First-principles data

- amorphous Ge25Si6Te41Se28 (at.%): r2SCAN+rVV10 (remark: a learned potential made the glass) constant-volume specific heat (harmonic approximation, 100 K) 0.191 J/(g K), constant-volume specific heat (harmonic approximation, 150 K) 0.222 J/(g K), constant-volume specific heat (harmonic approximation, 200 K) 0.237 J/(g K), constant-volume specific heat (harmonic approximation, 250 K) 0.246 J/(g K), constant-volume specific heat (harmonic approximation, 300 K) 0.251 J/(g K), constant-volume specific heat (harmonic approximation, 400 K) 0.257 J/(g K)